First-principles data

silicon-doped wurtzite Al$_{0.67}$Sc$_{0.33}$N (12.5% of the cation sites) with 4.17% compensating cation vacancies, cell and ions relaxed to zero stress, one Al$_{24}$Sc$_{16}$Si$_{6}$N$_{48}$ SQS cell, single ferroelectric domain
functional: r2SCAN meta-GGA
remark: not checked against measurements
piezoelectric coefficient e$_{33}$: 2.09 C/m²
piezoelectric coefficient e$_{31}$: -0.48 C/m²
piezoelectric coefficient e$_{15}$: -0.26 C/m²
substrate-clamped piezoelectric coefficient (e$_{31}$,f): -1.54 C/m²

charge-compensated Y/Ce co-doped polar orthorhombic ZrO$_{2}$ (Pca2_1) with Y on 6.25% and Ce on 3.12% of cation sites and vacancies on 1.56% of O sites, fully relaxed, one Zr$_{29}$Y$_{2}$CeO$_{63}$ special quasirandom structure (SQS), single-domain, x_1 along the long axis and x_3 along P, with P referenced to fluorite
functional: DFT-LDA
remark: not checked against measurements
piezoelectric coefficient e$_{33}$: -1.54 C/m²
piezoelectric coefficient e$_{31}$: -0.49 C/m²
piezoelectric coefficient e$_{32}$: -1.59 C/m²
piezoelectric coefficient e$_{15}$: -0.01 C/m²
piezoelectric coefficient e$_{24}$: 0.82 C/m²

wurtzite GaN with Mg on 25% of the cation sites and W on 8.33% of the cation sites, stress-free, one quasi-random Ga32Mg12W4N48 cell, single domain
functional: r²SCAN+rVV10
remark: not checked against measurements
piezoelectric coefficient e$_{33}$: 1.03 C/m²
piezoelectric coefficient e$_{31}$: -0.37 C/m²
piezoelectric coefficient e$_{15}$: -0.26 C/m²
substrate-clamped piezoelectric coefficient (e$_{31}$,f): -0.72 C/m²

Y- and V-codoped o-ZrO$_{2}$ (Pca2₁), Y at 9.38% and V at 9.38% of the cation sublattice, fully relaxed, one Zr$_{26}$Y$_{3}$V$_{3}$O$_{64}$ special quasirandom structure (SQS), single-domain, x_1 along the long axis and x_3 along P, with P referenced to fluorite
functional: HSE06 hybrid DFT
remark: not checked against measurements; the polar phase is strongly distorted; functionals disagree widely
piezoelectric coefficient e$_{33}$: -1.18 C/m²

wurtzite AlN alloyed with In at 33.3% of the cation sites, (0001) film, biaxial strain ε = -1%, one Al$_{32}$In$_{16}$N$_{48}$ quasirandom cell, no domain walls
functional: DFT-LDA
remark: not checked against measurements
piezoelectric coefficient e$_{33}$: 1.19 C/m²
piezoelectric coefficient e$_{31}$: -0.69 C/m²
piezoelectric coefficient e$_{15}$: -0.48 C/m²
substrate-clamped piezoelectric coefficient (e$_{31}$,f): -1.06 C/m²

charge-compensated Y/Ce co-doped polar orthorhombic Hf$_{0.5}$Zr$_{0.5}$O$_{2}$ (Pca2_1) with Y on 12.5% and Ce on 6.25% of cation sites and vacancies on 3.12% of O sites, fully relaxed, one Hf$_{13}$Zr$_{13}$Y$_{4}$Ce$_{2}$O$_{62}$ special quasirandom structure (SQS), single-domain, x_1 along the long axis and x_3 along P, with P referenced to fluorite
functional: r2SCAN meta-GGA
remark: not checked against measurements; the polar phase is strongly distorted; a more distorted form of the stress-free polar phase is lower; functionals disagree widely
piezoelectric coefficient e$_{33}$: -0.36 C/m²

Mg/Hf co-substituted wurtzite Al$_{0.75}$Sc$_{0.25}$N with cation-site fractions of 2.08% Mg and 2.08% Hf, cell and ions relaxed to zero stress, one Al$_{34}$Sc$_{12}$HfMgN$_{48}$ SQS cell, single ferroelectric domain
functional: r2SCAN meta-GGA
remark: not checked against measurements
piezoelectric coefficient e$_{33}$: 2.19 C/m²
piezoelectric coefficient e$_{31}$: -0.68 C/m²
piezoelectric coefficient e$_{15}$: -0.26 C/m²
substrate-clamped piezoelectric coefficient (e$_{31}$,f): -1.82 C/m²

wurtzite Al$_{0.83}$Sc$_{0.17}$N alloyed with Ga at 8.33% of the cation sites, cell and ions relaxed to zero stress, one Al$_{36}$Sc$_{8}$Ga$_{4}$N$_{48}$ SQS cell, single ferroelectric domain
functional: DFT-LDA
remark: not checked against measurements
piezoelectric coefficient e$_{33}$: 2.03 C/m²
piezoelectric coefficient e$_{31}$: -0.72 C/m²
piezoelectric coefficient e$_{15}$: -0.33 C/m²
substrate-clamped piezoelectric coefficient (e$_{31}$,f): -1.67 C/m²